DFT results

vacuum-separated HfO2 (001) slab containing 6 cation planes and constructed from the non-centrosymmetric orthorhombic structure (space group Pca2_1), polar axis c, 1×2 cell, with 2 × (OH⁻ added on the positive face and H⁺ added on the negative face), doped with 1 Ti for Hf per 52 Å² cell, dopants in the middle layers; LDA on r2SCAN+rVV10 geometries (remark: not checked against measurements; sensitive to the arrangement of H; its sign can depend on which middle layer the dopants took); doping-induced shift of the vacuum level at the positive polar face relative to that at the negative polar face: -0.01 eV
crystalline InGaZnO4 (R3m) at a substitutional Ge doping level of 3.1×10²¹/cm³ (Ga-site fraction 25%), Ga and Zn on separate crystal planes, periodically arranged neutral dopants, cell fixed to the undoped r2SCAN one, spin-orbit interaction omitted; LAK on r2SCAN geometries (remark: the same calculation in HSE06 missed its lab check); calculated Eg(doped) − Eg(undoped), taken between host-like band edges: -0.149 eV